the reaction SiOCH(CH3)2* → CH3CH(CH3)O* + Si* on Si/Ti-terminated Ti5Si3(0001); harmonic transition-state theory on RPBE//rev-vdW-DF2 (remark: the program warned about an electronic state); decadic logarithm of the forward rate coefficient in s⁻¹ at 200 °C 10.2; decadic logarithm of the forward rate coefficient in s⁻¹ at 300 °C 10.6; decadic logarithm of the forward rate coefficient in s⁻¹ at 400 °C 11.0; log10 of the reverse rate constant in s⁻¹ at 300 °C, per site at unit coverages 3.0
trimolybdenum silicide (Mo3Si) (Pm-3n), structure type Cr3Si, shear plane (001), shear direction [110], other σ_ij = 0; r²SCAN; ΔV/V_0 at shear strain γ = 1.4% 0.0 %; ΔV/V_0 at shear strain γ = 3.5% 0.0 %; ΔV/V_0 at shear strain γ = 7% 0.2 %; ΔV/V_0 at shear strain γ = 10.5% 0.4 %; ΔV/V_0 at shear strain γ = 14% 0.8 %; ΔV/V_0 at shear strain γ = 17.5% 1.2 %
Cu substituted at Al sites of the Al3Sc(111)/graphene bilayer coincidence interface, substitution at the most open Al site, coverage one solute per 0.87 nm², 3:16 surface-cell coincidence, twist 30°, graphene strained 1.8%/1.8%; r2SCAN+rVV10 (remark: not checked against measurements; an idealized interface, with no sites tried inside the graphene); segregation energy relative to a substitutional site in bulk Al3Sc (negative = favorable segregation) 0.56 eV
h-BN (P63/mmc), C on B's site next to interstitial H, at the measured lattice, charge +1, spin 1/2, about C3v symmetry, nucleus: B with 3 N at 1.44 to 1.46 Å, 4.59 Å from the atom with the most spin, mean of 3 alike; DD-PBE0 on HSE06 geometries (remark: this charge is never the stable one); isotropic hyperfine parameter a for ¹¹B -1.50 MHz; A_dip(¹¹B) (A∥ = A_iso + 2A_dip) 0.36 MHz; boron-11 quadrupole coupling constant (QCC) 3.73 MHz; net unpaired spin inside the atomic Voronoi polyhedron 0.000 electrons